Task: estimate the LDA on r2SCAN+rVV10 geometries result for a polar orthorhombic Hf0.5Zr0.5O2(111) thin film (space group Pca2_1) with rhodium (111) top and bottom electrodes shorted together (6 cation planes thick, ordered alloy, fcc Rh strained to fit the film, abrupt single-domain model, polarization counted from cubic fluorite, polarized from bottom to top, with one O vacancy just above cation plane 1 from the bottom (by its place in the cubic fluorite), on a site that is threefold in the bulk, one per 45 Å², neutral cell) (remark: not checked against measurements; the vacancy moved to another sort of site, and these values are for that one).
Answer: vacancy formation energy E_f (O2 reference at 0 K, no correction) 3.19 eV

Q: What does PBEsol on r2SCAN+rVV10 geometries give for a shorted FeCAP made of (111)-oriented Pca21 HfO2 and Ru(0001) electrodes (6 cation planes thick, hcp Ru strained to fit the film, abrupt single-domain model, polarization counted from cubic fluorite, polarized from bottom to top, with one O vacancy just above cation plane 1 from the bottom (by its place in the cubic fluorite), on a site that is threefold in the bulk, one per 45 Å², neutral cell) (remark: not checked against measurements; the vacancy moved to another sort of site, and these values are for that one)?
A: The vacancy formation energy E_f (O2 reference at 0 K, no correction) is 3.53 eV.